DFT results

With RPBE//rev-vdW-DF2, we obtain for HCOOH* dissociation to CHOH* and O* on the Rh(111) surface at a Cp precoverage of 1.9 nm⁻² (1.57 nm² cell) an E_a,rev (from separately adsorbed products) of 0.70 eV.

With optB88-vdW//rev-vdW-DF2, we obtain for the reaction Si3H8* → SiH3SiH2* + SiH3* on Si-terminated PtSi(011) (axes b < a < c) precovered with 6.3 Cl per nm² (1.58 nm² cell) (remark: the same calculation in rev-vdW-DF2 missed its lab check on clean surfaces' barriers; the surface itself rearranges) an E_a,rev (from separately adsorbed products) of 1.78 eV.

Calculations on the reaction SiH3Cl* → SiH3* + Cl* on Si-terminated NbSi2(10-12) precovered with 3.9 N(CH3)2 per nm² (1.53 nm² cell) with rev-vdW-DF2 (remark: this method missed its lab check on clean surfaces' barriers; the surface itself rearranges; the layer rearranges into a higher form than its reference, and a lower one may exist; only an estimate, as no saddle converged) yield an E_a,rev (from separately adsorbed products) of 0.96 eV.

With rev-vdW-DF2, we obtain for CC(O)O(a) → CO2(a) + C(a) on Ru(10-15) precovered with 14.8 × 10¹⁴ O atoms/cm² (1.35 nm² cell) (remark: this method missed its lab check on clean surfaces' barriers; the surface itself rearranges; the layer rearranges into a higher form than its reference, and a lower one may exist; the search may have missed a lower arrangement of the layer) an E_a,rev (from separately adsorbed products) of 2.11 eV.